Calculated properties

LAK run on D019 Rh3Mo, r2SCAN structure finished: mean Fermi velocity = 4.35 ×10⁵ m/s
DFT-r2SCAN run on elemental tantalum (Ta) [Im-3m], suspended (110)-oriented film, 1.87 nm in thickness,, 8 atomic layers, 300 K, current along [1-1-1] (remark: not checked against measurements) finished: ballistic conductance per width (Fermi level shifted by -0.2 eV) = 35.0 G₀/nm, ballistic conductance per width (Fermi level shifted by -0.1 eV) = 34.2 G₀/nm, ballistic conductance per width (Fermi level shifted by +0.1 eV) = 30.4 G₀/nm, ballistic conductance per width (Fermi level shifted by +0.2 eV) = 29.4 G₀/nm
CCSD(T) with measured sublimation enthalpies run on reaction RuCp2(g) + 10 (CH3)2NNH2(g) → Ru(s) + 10 CH3NCH2(g) + 10 HCN(g) + 15 H2(g) finished: reaction enthalpy at 298 K = 11.03 eV
DFT-r2SCAN run on amorphous InGaZnO4 of low density (5.53 g/cm³), O atom (bonded to 2 Ga and 1 Zn; 3.33 Å from the defect) at interstitial H (charge -1; as a hydroxyl; nearest metals Zn at 2.6 Å, In at 2.8 Å, Ga at 2.9 Å, Ga at 2.9 Å and In at 3.1 Å) (remark: not checked against measurements; a learned potential made the glass; it may ionize in a larger cell; metals trap two of the electrons, and in HSE06 such forms are almost never as stable as charge +1; without the cell's charged background, about 0.2 eV higher per unit of positive charge; with the core hole its sign may differ) finished: initial-state O 1s binding-energy shift (relative to its element's mean in the defect-free film) = -0.78 eV, initial-state O 1s binding-energy shift (relative to the same atom without the defect) = -0.01 eV
RPBE on PBEsol geometries run on Rh [Fm-3m], Ag on Rh's site at the 1/2⟨110⟩ 60° dislocation, Burgers vector 1/2⟨110⟩, line along ⟨110⟩, glide plane (111), one defect per 8.0 Å of line (remark: the same calculation in r2SCAN missed its lab check in other metals) finished: binding energy to the dislocation (positive if they attract) = 0.51 eV
r2SCAN on HSE06 geometries run on ordered Hf0.5Zr0.5O2 [Pc], Fe replacing Hf, polar orthorhombic phase, Hf and Zr in alternate (001) planes, charge -1, spin 5/2, about C1 symmetry, nucleus: O with 1 Fe at 2.10 Å, 2 Zr at 2.13 to 2.29 Å and 1 Hf at 2.23 Å, 2.1 Å from the atom with the most spin finished: quadrupole coupling eQVzz/h of ¹⁷O = 1.13 MHz, net spin on the atom (in its Voronoi cell) = 0.092 electrons
r2SCAN+rVV10 run on 5-layer stack of BN in Ab Ca Ac Ca Ac stacking, sites lettered from the bottom, anions in capitals (remark: not checked against measurements) finished: mean electrostatic potential at layer 2's atoms minus layer 1's (from the bottom) = -91.0 mV, electron transfer upward from layer 1 to layer 2 = 2.96 ×10¹² cm⁻², mean electrostatic potential at layer 3's atoms minus layer 2's (from the bottom) = 1.1 mV, electron transfer upward from layer 2 to layer 3 = -0.03 ×10¹² cm⁻², mean electrostatic potential at layer 4's atoms minus layer 3's (from the bottom) = -2.0 mV, electron transfer upward from layer 3 to layer 4 = 0.01 ×10¹² cm⁻²
optB88-vdW//rev-vdW-DF2 run on elementary step SiH4* → SiH3* + H* on the Si-terminated (011) surface of PtSi (axes b < a < c) (remark: the same calculation in rev-vdW-DF2 missed its lab check) finished: activation barrier from the adsorbed reactant = 0.49 eV, energy of the transition state relative to the gas-phase reactant = 0.21 eV
LAK on r2SCAN geometries run on amorphous In-Zn oxide (In:Zn = 2:1), O atom (bonded to 2 In and 1 Zn; 3.32 Å from the defect) at an O vacancy holding one H (charge -1; as H on metal; the missing O was bonded to 3 In; nearest metals In at 2.0 Å, In at 2.0 Å, In at 2.2 Å, In at 3.3 Å and In at 3.8 Å) (remark: such values missed their lab check; a learned potential made the glass; the structure isn't a minimum in HSE06; it may ionize in a larger cell; metals trap two of the electrons, and in HSE06 such forms are almost never as stable as charge +1; includes a lasting rearrangement of the glass) finished: quadrupole coupling C_Q of ¹⁷O = 3.66 MHz
r2SCAN+rVV10 run on h-BN-like Ga0.75Sc0.25N with 2.08% In substitution on the cation sublattice, layers constrained to be planar, stress-free, one quasi-random Ga35Sc12InN48 cell (remark: not checked against measurements) finished: lattice constant a = 3.422 Å, lattice constant c = 4.580 Å
transition-state theory on ωB97M-V//r2SCAN+rVV10 with a CCSD(T) cluster correction run on (0001) surface of β-Si3N4 covered by 6.0 NH2 and 6.0 NH per nm², reaction N-SiCl3* + N2H4 → N-SiCl2(NHNH2)* + HCl (co-reactant's ligand exchange; following N-H* + SiCl4 → N-SiCl3* + HCl; the grafted Si is bonded to one NH of the surface), 1.50 nm² cell (remark: r2SCAN+rVV10 missed its lab check on barriers; the products lie above the transition state) finished: log10 of the rate constant of crossing the barrier in s⁻¹ (from the adsorbed state, 300 °C) = 7.0, log10 of the rate constant of crossing the barrier in s⁻¹ (from the adsorbed state, 400 °C) = 7.9
PBE0-D3(BJ)//ωB97X-D3(BJ) run on reaction TiCl4(PH3)(g) + e⁻ → TiCl3(PH3)⁺(g) + Cl(g) + 2e⁻ (remark: not checked against measurements) finished: thermochemical threshold energy at 0 K = 10.76 eV
RPBE//rev-vdW-DF2 run on elementary step (CH3)2NNH2* + O* → CH3N(CH2)NH2* + OH* on W(110) finished: activation barrier from the separately adsorbed reactants = 1.55 eV
rev-vdW-DF2 run on Mg(EtCp)2 adsorbed on bare Cu(111), coverage 0.67 per nm², intact (remark: at best metastable, as a reacted form is lower in r2SCAN+rVV10) finished: shortest bond from adsorbate C to surface Cu = 2.44 Å
DFT-r2SCAN run on N-substituted O site in an a-HfO2 stack with TiN(111) electrodes on both sides and 5.2 more O per square nanometre, 1.3 Å from the electrode's outer plane at interface 1, at a site bonded to 1 Hf + 3 Ti, 8.6×10¹³ per cm² (remark: one site in one model) finished: number of Bader electrons that the electrode gains from the defect = -0.28, length of the N atom's shortest bond, to Hf = 2.04 Å, Bader charge of the N atom = -1.78 e
DFT-HSE06 run on interstitial H near the interface of SiO2 on the polar faces of 4H-SiC, 1.2 Å into the amorphous SiO2 from interface 1, the Si face, (0001), of 4H-SiC against SiO2, bonded to 1 C at charge +2, bonded to 1 Si at charge -1, Fermi level at the VBM of 4H-SiC, against H2 molecules (remark: one site in one model; not checked against measurements) finished: formation energy (charge +1) = -2.19 eV, formation energy (charge 0) = -0.53 eV